We ran r2SCAN+U+rVV10 on TiCrIn2F8 (space group P-1, #2) (T/K = 300) and found that its median group velocity vg of the heat carriers in the direction of maximum thermal conductivity is 1.8 km/s and its median lifetime of the phonons responsible for heat conduction along the easiest heat-flow direction is 0.61 ps.

We ran r2SCAN meta-GGA on Cs4BaP6O18 (space group P31c) and found that its calculated Eg (nonpolar reference) is 5.86 eV.

We ran r2SCAN + SOC on hole transport in α-GeSe (space group Pnma, #62) (remark: The undoped crystal's own electrons and holes change the coefficient by 10 μV/K or more up to 10¹⁸ per cm³ at 900 K, and the second set's often at heavier doping and lower temperature too. Those values hang on the gap, and on giving electrons and holes the same relaxation time. r2SCAN usually makes a gap too narrow. HSE06 gives these bands a gap of 1.34 eV) and found that its Seebeck coefficient at 300 K and a carrier concentration of 1e+18 cm⁻³ is 543 uV/K, its Seebeck coefficient at 300 K and a carrier concentration of 1e+19 cm⁻³ is 347 uV/K, its Seebeck coefficient at 300 K and a carrier concentration of 1e+20 cm⁻³ is 173 uV/K and its Seebeck coefficient at 300 K and a carrier concentration of 1e+21 cm⁻³ is 58 uV/K.

When Bi2Ca2Se5 (space group P-3m1, #164) is calculated with r2SCAN + SOC (remark: The undoped crystal's own electrons and holes change the coefficient by 10 μV/K or more up to 10¹⁸ per cm³ at 600 K and up to 10¹⁹ at 900 K, and the second set's often at heavier doping and lower temperature too. Those values, of which some even have their sign reversed, hang on the gap, and on giving electrons and holes the same relaxation time. r2SCAN usually makes a gap too narrow. HSE06 gives these bands a gap of 0.72 eV), the relaxation-time-normalized electrical conductivity of the undoped crystal at 300 K is 3.2e-05 ×10¹⁸ per Ω m s, the relaxation-time-normalized electrical conductivity of the undoped crystal at 600 K is 0.014 ×10¹⁸ per Ω m s and the relaxation-time-normalized electrical conductivity of the undoped crystal at 900 K is 0.13 ×10¹⁸ per Ω m s.